First-principles data

Calculations on NiHf8C4S8 (P3m1, #156) with GGA-PBEsol yield a density of 8.38 g/cm³, an energy above competing phases of 122 meV/atom and a states at Fermi level of 0.35 per eV per atom.
With r2SCAN+rVV10, we obtain for CuBS2 (P2_1/c, #14) a volume of 17.2 Å³/atom.
With r²SCAN, we obtain for the (112) PtSiSb surface (Pbca, #61) a surface energy of 1.24 J/m2.
With r2SCAN+rVV10, we obtain for AgRh2O4 (R-3m, #166) (remark: the magnetic order is undecided) a net magnetic moment of 0.00 μB/atom.
Calculations on the (010) Ti3NbC4 surface (Cmmm, #65) with r²SCAN yield a surface energy of 1.68 J/m2.
Calculations on the (01-13) In5Te surface (P-3m1, #164) with r2SCAN+rVV10 yield a surface energy of 0.48 J/m2.
Calculations on the (011) Ag2HgI4 surface (P2/m, #10) with r2SCAN+rVV10 yield a surface energy of 0.20 J/m2.
Calculations on Ta7Nb3C5P6 (P2/m, #10) with r²SCAN yield a net magnetic moment of 0.00 μB/atom.
With r²SCAN, we obtain for GdRu2Si (Cmcm) a formation energy of -0.64 eV/atom.
Calculations on the (001) B2TeO6 surface (P-1, #2) with r2SCAN+D4 yield a surface energy of 0.15 J/m2.
With r2SCAN+rVV10, we obtain for Ni4Ir2Pt4Cu18Ga4C (P2/m, #10) (no spin) a volume of 12.1 Å³/atom.
Calculations on Cs4CoFe4AlGe6O24 (P-1) with r2SCAN+U yield a bulk modulus of 30 GPa.